Calculated properties

| Formula | Symmetry | System | Method | Remark | Result |
|---|---|---|---|---|---|
| Sn₃SSe₃Te₂ | - | As(Se) center (site 3 of 3) in a sheet, 11.1% As | rSCAN | - | theoretical highest occupied to lowest unoccupied eigenvalue gap 0.000 eV |
| SnPb3Te4 | R3m | - | optB88-vdW | - | theoretical highest occupied to lowest unoccupied eigenvalue gap 0.135 eV |
| WMoSe₄ | No. 164 | In(Mo) center, 1 in 6 | r2SCAN+rVV10 | doubtful: the moment doesn't fit the electron count, so bands are partly filled on this k-mesh | theoretical highest occupied to lowest unoccupied eigenvalue gap 0.000 eV |
| GaAlN2 | P3m1 | neutral Ga interstitial, 36-atom cell | PBE0@PBE | - | theoretical highest occupied to lowest unoccupied eigenvalue gap 1.628 eV; M_tot per cell 1 Bohr magnetons; highest spin magnetic moment among all atomic sites 0.133 Bohr magnetons |